{"formula": "Rb2PtH4", "sg": "I4/mmm", "case": "on the lattice of K2PtH4", "xc": "HSE06", "computed E_gap [eV]": 3.8}